First-principles data

[DFT-r2SCAN] cubic cobalt disilicide (Fm-3m, No. 225), freestanding 3.07-nm-thick (111)-oriented thin film, 30 atomic planes, both surfaces ending in Si 0.77 Å above the adjacent Co plane as cut, ordered F overlayer adsorbed on the upper surface at 8.2 atoms nm⁻², current in the [10-1] direction at 300 K, from atomic-sphere projections: share of the ballistic conductance (layer 6 from the top, Si) = 0.9 %, share of the ballistic conductance (layer 7 from the top, Si) = 0.8 %, share of the ballistic conductance (layer 8 from the top, Co) = 6.7 %, share of the ballistic conductance (layer 9 from the top, Si) = 1.0 %, share of the ballistic conductance (layer 10 from the top, Si) = 0.9 %, share of the ballistic conductance (layer 11 from the top, Co) = 7.5 %
[DFT-r2SCAN] hexagonal ruthenium (P6_3/mmc, No. 194), freestanding 2.99-nm-thick (0001)-oriented thin film, slab of 14 atomic layers, ordered O adlayer (7.9 atoms/nm²) on the top surface, 300 K, transport along [11-20], projected onto atomic spheres (remark: a slightly lower magnetic state may exist): share of the ballistic conductance (on the adsorbed O) = 0.5 %, share of the ballistic conductance (layer 1 from the top) = 8.0 %, share of the ballistic conductance (layer 2 from the top) = 7.1 %, share of the ballistic conductance (layer 3 from the top) = 6.2 %, share of the ballistic conductance (layer 4 from the top) = 6.6 %, share of the ballistic conductance (layer 5 from the top) = 6.7 %
[DFT-PBEsol] cubic cobalt aluminide (Pm-3m, No. 221), freestanding 1-nm-thick (110)-oriented thin film, thickness 5 ML, temperature 300 K, current direction [001], resolved by atomic-sphere weights: share of the ballistic conductance (layer 1 from the top, Al/Co) = 29.0 %, share of the ballistic conductance (layer 2 from the top, Al/Co) = 14.7 %, share of the ballistic conductance (layer 3 from the top, Al/Co) = 12.7 %
[DFT-r2SCAN] cubic AlIr (Pm-3m, No. 221), freestanding 1.06-nm-thick (110)-oriented thin film, slab of 5 atomic layers, ordered O adlayer (7.9 atoms/nm²) on the top surface, 300 K, transport along [001], projected onto atomic spheres: share of the ballistic conductance (on the adsorbed O) = 4.7 %, share of the ballistic conductance (layer 1 from the top, Al/Ir) = 26.1 %, share of the ballistic conductance (layer 2 from the top, Al/Ir) = 18.2 %, share of the ballistic conductance (layer 3 from the top, Al/Ir) = 11.7 %, share of the ballistic conductance (layer 4 from the top, Al/Ir) = 15.7 %, share of the ballistic conductance (layer 5 from the top, Al/Ir) = 23.6 %